formula, space group, system, method, "S (600 K, doping 1e+18 cm⁻³) [uV/K]", "S (600 K, doping 1e+19 cm⁻³) [uV/K]", "S (600 K, doping 1e+20 cm⁻³) [uV/K]", "S (600 K, doping 1e+21 cm⁻³) [uV/K]"
InBi, P4/nmm, electrons, HSE06 + SOC, 44, 43, 33, -58